Compound & Symmetry & Functional & Result \\
\hline
tetragonal ZnBaSb2 & P4/nmm & r2SCAN+rVV10 & width of the hyperbolic range of photon energy 1.13 eV; chroma C* 16; lightness L* 63; redness a* 2; yellowness b* -16; least plasma energy over polarisations 0.74 eV \\
LiMgCdIn & I-4m2 & r2SCAN meta-GGA & width of the hyperbolic range of photon energy 0.00 eV; chroma C* 7; lightness L* 92; redness a* 0.00; yellowness b* 7; least plasma energy over polarisations 6.32 eV \\
cubic ThTe & Fm-3m & r2SCAN+rVV10 & width of the hyperbolic range of photon energy 0.00 eV; chroma C* 17; lightness L* 69; redness a* 16; yellowness b* 6; least plasma energy over polarisations 5.30 eV \\
BaMoN2 & P4/nmm & r2SCAN meta-GGA & width of the hyperbolic range of photon energy 0.00 eV; chroma C* 30; lightness L* 62; redness a* -17; yellowness b* 24; least plasma energy over polarisations 2.54 eV \\
tetragonal Al3MgGe & P4/nmm & r2SCAN meta-GGA & width of the hyperbolic range of photon energy 0.66 eV; chroma C* 4; lightness L* 89; redness a* -2; yellowness b* -3; least plasma energy over polarisations 3.09 eV \\
FeB-type YPt & Pnma & r2SCAN meta-GGA & width of the hyperbolic range of photon energy 0.00 eV; chroma C* 6; lightness L* 71; redness a* 1; yellowness b* -6; least plasma energy over polarisations 3.13 eV \\
AlB2-type ZrB2 & P6/mmm & r2SCAN meta-GGA & width of the hyperbolic range of photon energy 0.00 eV; chroma C* 3; lightness L* 78; redness a* -1; yellowness b* 3; least plasma energy over polarisations 4.39 eV \\
LuAlB4 & Pbam & r2SCAN meta-GGA & width of the hyperbolic range of photon energy 0.07 eV; chroma C* 4; lightness L* 74; redness a* 2; yellowness b* 3; least plasma energy over polarisations 3.22 eV \\
hexagonal Zn2Ba & P6/mmm & r2SCAN meta-GGA & width of the hyperbolic range of photon energy 0.00 eV; chroma C* 27; lightness L* 85; redness a* -8; yellowness b* 25; least plasma energy over polarisations 4.50 eV \\
Y3H2 & P63/mmc & r2SCAN+rVV10 & width of the hyperbolic range of photon energy 0.00 eV; chroma C* 2; lightness L* 79; redness a* 1; yellowness b* -1; least plasma energy over polarisations 1.75 eV \\
trigonal CdZr5P4 & P-3m1 & r2SCAN meta-GGA & width of the hyperbolic range of photon energy 0.00 eV; chroma C* 9; lightness L* 79; redness a* 0.00; yellowness b* 9; least plasma energy over polarisations 1.67 eV \\
orthorhombic In4PtSr & Cmcm & r2SCAN meta-GGA & width of the hyperbolic range of photon energy 0.00 eV; chroma C* 4; lightness L* 85; redness a* 1; yellowness b* 4; least plasma energy over polarisations 3.89 eV \\
rhombohedral La2TeI2 & R-3m & r2SCAN meta-GGA & width of the hyperbolic range of photon energy 0.94 eV; chroma C* 20; lightness L* 53; redness a* 0.00; yellowness b* 20; least plasma energy over polarisations 0.25 eV \\
hexagonal Ga6CaSr2 & P6/mmm & r2SCAN meta-GGA & width of the hyperbolic range of photon energy 0.00 eV; chroma C* 16; lightness L* 74; redness a* 7; yellowness b* 14; least plasma energy over polarisations 2.86 eV \\
rhombohedral Pt2Ba3Sb2 & R-3m & r2SCAN+rVV10 & width of the hyperbolic range of photon energy 0.17 eV; chroma C* 8; lightness L* 63; redness a* 6; yellowness b* 6; least plasma energy over polarisations 0.53 eV \\
orthorhombic TlAu3Rb2 & Pmma & r2SCAN+rVV10 & width of the hyperbolic range of photon energy 0.00 eV; chroma C* 3; lightness L* 78; redness a* 1; yellowness b* 3; least plasma energy over polarisations 1.54 eV \\
orthorhombic OsScP & Pnma & r2SCAN meta-GGA & width of the hyperbolic range of photon energy 0.00 eV; chroma C* 2; lightness L* 74; redness a* 0.00; yellowness b* 2; least plasma energy over polarisations 1.74 eV \\
cubic PtZrSb & F-43m & r2SCAN meta-GGA & width of the hyperbolic range of photon energy 0.00 eV; chroma C* 13; lightness L* 68; redness a* -4; yellowness b* -13; least plasma energy over polarisations 3.58 eV \\
SrSb2 & P21/m & r2SCAN+rVV10 & width of the hyperbolic range of photon energy 0.00 eV; chroma C* 4; lightness L* 74; redness a* 0.00; yellowness b* -4; share of sunlight that a flat surface absorbs 52 % \\
tetragonal Sn2Au2K & P4/nmm & r2SCAN meta-GGA & width of the hyperbolic range of photon energy 0.00 eV; chroma C* 2; lightness L* 83; redness a* -2; yellowness b* 1; least plasma energy over polarisations 3.18 eV \\
monoclinic IrTe2 & C2/m & r2SCAN meta-GGA & width of the hyperbolic range of photon energy 0.07 eV; chroma C* 3; lightness L* 75; redness a* -1; yellowness b* -2; least plasma energy over polarisations 1.27 eV \\
tetragonal Zn2HgCa2 & I4/mmm & r2SCAN meta-GGA & width of the hyperbolic range of photon energy 0.00 eV; chroma C* 3; lightness L* 91; redness a* 0.00; yellowness b* 3; least plasma energy over polarisations 4.45 eV \\
rhombohedral InMg2Li2 & R-3m & r2SCAN meta-GGA & width of the hyperbolic range of photon energy 0.00 eV; chroma C* 2; lightness L* 89; redness a* -1; yellowness b* -1; least plasma energy over polarisations 5.11 eV \\
rock-salt ThP & - & r2SCAN meta-GGA & width of the hyperbolic range of photon energy 0.00 eV; chroma C* 12; lightness L* 51; redness a* 1; yellowness b* -12; least plasma energy over polarisations 5.63 eV \\
tetragonal Hg3Li5 & P4/mmm & r2SCAN meta-GGA & width of the hyperbolic range of photon energy 0.00 eV; chroma C* 2; lightness L* 94; redness a* 0.00; yellowness b* 2; least plasma energy over polarisations 6.42 eV \\
MgPd2Al2 & P-3m1 & r2SCAN meta-GGA & width of the hyperbolic range of photon energy 0.00 eV; chroma C* 15; lightness L* 77; redness a* 13; yellowness b* 9; least plasma energy over polarisations 6.70 eV \\
Ti2CF2 MXene & - & r2SCAN+rVV10 & width of the hyperbolic range of photon energy 1.53 eV; chroma C* 16; lightness L* 69; redness a* 2; yellowness b* 16; least plasma energy over polarisations 0.26 eV \\
sulphotsumoite (Bi3Te2S) & - & r2SCAN+rVV10 & width of the hyperbolic range of photon energy 0.00 eV; chroma C* 5; lightness L* 83; redness a* 0.00; yellowness b* -5; share of sunlight that a flat surface absorbs 43 % \\
orthorhombic Sn4Pt & Ccce & r2SCAN meta-GGA & width of the hyperbolic range of photon energy 0.00 eV; chroma C* 1; lightness L* 85; redness a* 0.00; yellowness b* -1; least plasma energy over polarisations 3.66 eV \\
tetragonal Nb7Ba4O15 & P4/mmm & r2SCAN meta-GGA & width of the hyperbolic range of photon energy 0.06 eV; chroma C* 12; lightness L* 55; redness a* -3; yellowness b* 12; least plasma energy over polarisations 1.63 eV \\
1T-TiTe2 & P-3m1 & r2SCAN+D4 & width of the hyperbolic range of photon energy 0.00 eV; chroma C* 4; lightness L* 65; redness a* -1; yellowness b* -4; least plasma energy over polarisations 1.68 eV \\
tetragonal GaAgPt2 & I4/mcm & r2SCAN meta-GGA & width of the hyperbolic range of photon energy 0.00 eV; chroma C* 4; lightness L* 80; redness a* 3; yellowness b* 3; least plasma energy over polarisations 2.85 eV \\